transition-state theory on optB88-vdW//r²SCAN+rVV10 predicts that the reaction [CHO2]* + MoCl5 → Cl* + [CHO2]MoCl4* at a full inhibitor layer of HCOOH (bound by HCOOH → CHO2* + ½ H2; 7.4 per nm²), less one molecule per cell, on bare (110) face of tungsten (1.48 nm² cell, gas at 10 Pa) (remark: not checked against measurements; with estimated vibrations) has a kB T² d ln k/dT for the reaction from the adsorbed state at 400 °C of 1.14 eV, a log10 k_fwd (k_fwd in s⁻¹, adsorbed reactant) at 400 °C of 4.7, a log10 of the backward rate constant (s⁻¹) at 400 °C of 7.0 and a log10(forward TOF / s⁻¹) at 400 °C, without the back reaction of 3.8. transition-state theory on ωB97M-V//r²SCAN+rVV10 predicts that the reaction O-H* + PH2(tBu) → O-PH(tBu)* + H2 (PH2(tBu) = (tert-butyl)phosphine) on amorphous HfO2 with 6.7 OH/nm² (1.19 nm² cell, gas at 10 Pa) (remark: r2SCAN+rVV10 missed its lab check on sticking probabilities; one patch of a glass that a learned potential made; other bonds change too; with estimated vibrations) has a kB T² d ln k/dT for the reaction from the adsorbed state at 250 °C of 2.35 eV, a log10 k_fwd (k_fwd in s⁻¹, adsorbed reactant) at 250 °C of -11.0, a log10 of the backward rate constant (s⁻¹) at 250 °C of 7.5 and a log10 of the reaction probability per surface collision at 250 °C of -18.8. transition-state theory on rev-vdW-DF2//r²SCAN+rVV10 gives the reaction MoOF4 → MoOF3* + F* at a full inhibitor layer of acetic acid (bound by AcOH → C2H3O2* + ½ H2; 5.6 per nm²), less one molecule per cell, on bare TiN(100) surface (1.78 nm² cell, gas at 10 Pa) (remark: not checked against measurements; with estimated vibrations) a kB T² d ln k/dT for the reaction from the adsorbed state at 400 °C of 0.74 eV, a log10 k_fwd (k_fwd in s⁻¹, adsorbed reactant) at 400 °C of 7.7, a log10 of the backward rate constant (s⁻¹) at 400 °C of 12.4 and a log10(forward TOF / s⁻¹) at 400 °C, without the back reaction of 4.2. transition-state theory on rev-vdW-DF2//r²SCAN+rVV10 gives the reaction [C4H10O3P]H* + Hf(NMe2)4 → [C4H10O3P]Hf(NMe2)3* + HNMe2 (Hf(NMe2)4 = tetrakis(dimethylamido)hafnium) at a full inhibitor layer of butylphosphonic acid (bound by BuPO3H2 → PC4H10O3* + ½ H2; 5.7 per nm²), less one molecule per cell, on bare Ru(0001) (1.57 nm² cell, gas at 10 Pa) (remark: not checked against measurements; a lower path may exist; an inhibitor lifts off the surface, over an unknown barrier; from a constrained structure, not a true saddle; the reference layer relaxed to a lower form; with estimated vibrations) a kB T² d ln k/dT for the reaction from the adsorbed state at 250 °C of 0.90 eV, a log10 k_fwd (k_fwd in s⁻¹, adsorbed reactant) at 250 °C of -0.1 and a log10 of the reaction probability per surface collision at 250 °C of -15.0. transition-state theory on ωB97M-V//r²SCAN+rVV10 gives the reaction NH2* + ethanedithiol → C2H5S2* + NH3 (ethanedithiol = 1,2-ethanedithiol) on amorphous Si3N4 surface with 4.3 NH2 nm⁻² and 4.3 NH nm⁻² (1.16 nm² cell, gas at 10 Pa) (remark: r2SCAN+rVV10 missed its lab check on sticking probabilities; a higher saddle may lie on the way; its edge-sharing tetrahedra may be unusually reactive; one patch of a glass that a learned potential made; the saddle covers only part of the step; the slab has a lower form) a kB T² d ln k/dT for the reaction from the adsorbed state at 250 °C of 1.06 eV, a log10 k_fwd (k_fwd in s⁻¹, adsorbed reactant) at 250 °C of 0.8, a log10 of the backward rate constant (s⁻¹) at 250 °C of 12.0 and a log10 of the reaction probability per surface collision at 250 °C of -8.9. transition-state theory on r²SCAN+rVV10 predicts that the reaction O-H* + MoO2Cl2 → O-MoO2Cl* + HCl at a full inhibitor layer of 3-hexyne (bound by hexyne + H* → C6H11*; 2.7 per nm²) on amorphous TiO2 with 4.1 OH/nm² (1.46 nm² cell, gas at 10 Pa) (remark: not checked against measurements; an unconfirmed saddle; one patch of a glass that a learned potential made; with estimated vibrations) has a kB T² d ln k/dT for the reaction from the adsorbed state at 400 °C of 0.28 eV, a log10 A (s⁻¹), reaction from the adsorbed state, 400 °C of 13.2, a log10 k_fwd (k_fwd in s⁻¹, adsorbed reactant) at 400 °C of 11.1 and a log10 of the reaction probability per surface collision at 400 °C of -2.0. transition-state theory on r²SCAN+rVV10 predicts that the reaction O-H* + Ru(EtCp)2 → O-Ru(EtCp)* + EtCpH (Ru(EtCp)2 = bis(ethylcyclopentadienyl)ruthenium) at a full inhibitor layer of (dimethylamino)trimethylsilane (bound by SiMe3(NMe2) + H* → SiC3H9* + C2H7N; 2.7 per nm²) on amorphous Al2O3 with 7.2 OH/nm² (1.11 nm² cell, gas at 10 Pa) (remark: not checked against measurements; a higher saddle may lie on the way; from a constrained structure, not a true saddle; one patch of a glass that a learned potential made; the slab has a lower form; with estimated vibrations) has a kB T² d ln k/dT for the reaction from the adsorbed state at 250 °C of 3.48 eV, a log10 A (s⁻¹), reaction from the adsorbed state, 250 °C of 11.9, a log10 k_fwd (k_fwd in s⁻¹, adsorbed reactant) at 250 °C of -21.7 and a log10 of the reaction probability per surface collision at 250 °C of -33.7. transition-state theory on rev-vdW-DF2//r²SCAN+rVV10 gives the reaction O-H* + AlMe3 → O-AlMe2* + CH4 (AlMe3 = trimethylaluminium) at a full inhibitor layer of bis(dimethylamino)dimethylsilane (bound by SiMe2(NMe2)2 + H* → SiC4H12N* + C2H7N; 2.1 per nm²) on amorphous SiO2 with 4.1 OH/nm² (1.45 nm² cell, gas at 10 Pa) (remark: not checked against measurements; one patch of a glass that a learned potential made; the slab has a lower form; with estimated vibrations) a kB T² d ln k/dT for the reaction from the adsorbed state at 250 °C of 1.31 eV, a log10 k_fwd (k_fwd in s⁻¹, adsorbed reactant) at 250 °C of 0.5, a log10 of the backward rate constant (s⁻¹) at 250 °C of -4.4 and a log10 of the reaction probability per surface collision at 250 °C of -7.9. transition-state theory on r²SCAN+rVV10 gives the reaction OH* + aniline → NHPh* + H2O on Si(100)-(2×1):OH,H (one pair per dimer, OH confined to one side of the dimer row) (1.18 nm² cell, gas at 10 Pa) (remark: this method missed its lab check on sticking probabilities; with estimated vibrations) a kB T² d ln k/dT for the reaction from the adsorbed state at 250 °C of 1.51 eV, a log10 A (s⁻¹), reaction from the adsorbed state, 250 °C of 12.0, a log10 k_fwd (k_fwd in s⁻¹, adsorbed reactant) at 250 °C of -2.5, a log10 of the backward rate constant (s⁻¹) at 250 °C of 2.0 and a log10 of the reaction probability per surface collision at 250 °C of -13.9. transition-state theory on HSE06-D3(BJ)//r²SCAN+rVV10 gives the reaction O-H* + Ru(dmpd)2 → O-Ru(dmpd)* + Hdmpd (Ru(dmpd)2 = bis(2,4-dimethylpentadienyl)ruthenium) on amorphous MoO3 with 4.1 OH per nm² (a model of molybdenum's native oxide) (1.46 nm² cell, gas at 10 Pa) (remark: r2SCAN+rVV10 missed its lab check on sticking probabilities; a structure isn't fully relaxed; an upper limit; from a constrained structure, not a true saddle; includes a surface proton's move; its electronic state is in doubt; one patch of a glass that a learned potential made; with estimated vibrations) a kB T² d ln k/dT for the reaction from the adsorbed state at 250 °C of 1.69 eV and a log10 k_fwd (k_fwd in s⁻¹, adsorbed reactant) at 250 °C of -3.7. transition-state theory on optB88-vdW//r²SCAN+rVV10 predicts that the reaction Hf(OtBu)4 → C16H35HfO4* + H* (by C-H scission; Hf(OtBu)4 = tetrakis(tert-butoxo)hafnium) at a full inhibitor layer of acetic acid (bound by AcOH → C2H3O2* + ½ H2; 6.7 per nm²), less one molecule per cell, on bare Cu(111) (1.48 nm² cell, gas at 10 Pa) (remark: not checked against measurements; the inhibitors move aside, over an unknown barrier; with estimated vibrations) has a kB T² d ln k/dT for the reaction from the adsorbed state at 250 °C of 1.92 eV, a log10 k_fwd (k_fwd in s⁻¹, adsorbed reactant) at 250 °C of -6.9, a log10 of the backward rate constant (s⁻¹) at 250 °C of 9.6 and a log10 of the reaction probability per surface collision at 250 °C of -18.3. transition-state theory on r²SCAN+rVV10 predicts that the reaction H2 → H* + H* on H/Co(0001) (θ = 1 ML, fcc hollows) (0.84 nm² cell, gas at 10 Pa) (remark: this method missed its lab check on barriers) has a kB T² d ln k/dT for the reaction from the adsorbed state at 250 °C of 1.17 eV, a log10 A (s⁻¹), reaction from the adsorbed state, 250 °C of 9.1, a log10 k_fwd (k_fwd in s⁻¹, adsorbed reactant) at 250 °C of -2.2, a log10 of the backward rate constant (s⁻¹) at 250 °C of 12.7 and a log10 of the reaction probability per surface collision at 250 °C of -14.1. transition-state theory on optB88-vdW//r²SCAN+rVV10 predicts that the reaction [CH3S]* + Mo(CO)6 → [CH3S]Mo(CO)5* + CO at a full inhibitor layer of methanethiol (bound by MeSH → CH3S* + ½ H2; 7.8 per nm²), less one molecule per cell, on bare Mo(110) (1.54 nm² cell, gas at 10 Pa) (remark: not checked against measurements; an upper limit; from a constrained structure, not a true saddle; the top may be a constrained point on the way into the layer; with estimated vibrations) has a kB T² d ln k/dT for the reaction from the adsorbed state at 250 °C of 0.97 eV, a log10 k_fwd (k_fwd in s⁻¹, adsorbed reactant) at 250 °C of -0.4, a log10 of the backward rate constant (s⁻¹) at 250 °C of 9.1 and a log10 of the reaction probability per surface collision at 250 °C of -12.0. transition-state theory on optB88-vdW//r²SCAN+rVV10 gives the reaction [C4H9S]* + Hf(NMe2)4 → NMe2* + [C4H9S]Hf(NMe2)3 (Hf(NMe2)4 = tetrakis(dimethylamido)hafnium) at a full inhibitor layer of butanethiol (bound by BuSH + OH* → C4H9S* + H2O; 5.7 per nm²) on wurtzite CoO(0001) with 5.7 bridging OH per nm² (a model of cobalt's native oxide) (1.40 nm² cell, gas at 10 Pa) (remark: not checked against measurements; from a constrained structure, not a true saddle; this method nearly closes the oxide's gap; with estimated vibrations) a kB T² d ln k/dT for the reaction from the adsorbed state at 250 °C of 8.49 eV, a log10 k_fwd (k_fwd in s⁻¹, adsorbed reactant) at 250 °C of -71.9 and a log10 of the reaction probability per surface collision at 250 °C of -84.6. transition-state theory on ωB97M-V//r²SCAN+rVV10 predicts that the reaction Mo(CO)6 → Mo(CO)5* + CO on AlN(0001) with 3/4 ML NH2 and 1/4 ML NH3 on the top-layer Al atoms (1.00 nm² cell, gas at 10 Pa) (remark: r2SCAN+rVV10 missed its lab check on sticking probabilities; the polar slab has an unscreened field) has a kB T² d ln k/dT for the reaction from the adsorbed state at 250 °C of 1.34 eV, a log10 k_fwd (k_fwd in s⁻¹, adsorbed reactant) at 250 °C of 0.3, a log10 of the backward rate constant (s⁻¹) at 250 °C of 3.3 and a log10 of the reaction probability per surface collision at 250 °C of -12.5. transition-state theory on ωB97M-V//r²SCAN+rVV10 gives the reaction C4H10O3P* + H2O → BuPO3H2 + OH* at a full inhibitor layer of butylphosphonic acid (bound by BuPO3H2 + OH* → PC4H10O3* + H2O; 4.5 per nm²) on hydroxylated ZrO2(-111) in the monoclinic phase, with 4.5 bridging OH/nm² (1.33 nm² cell, gas at 10 Pa) (remark: r2SCAN+rVV10 missed its lab check on layers' densities and losses; a higher saddle may lie on the way; the reference surface relaxed to a lower form) a kB T² d ln k/dT for the reaction from the adsorbed state at 250 °C of 0.80 eV, a log10 k_fwd (k_fwd in s⁻¹, adsorbed reactant) at 250 °C of 4.2, a log10 of the backward rate constant (s⁻¹) at 250 °C of 12.6 and a log10 of the reaction probability per surface collision at 250 °C of -14.8.